[DFT-PBEsol] GeSi7 [R3], +1.6% biaxial strain in the (0001) plane: volume = 18.7 Å³/atom
[PBE+U] V4TlMn3O12 [Im-3]: lattice constant a = 7.563 Å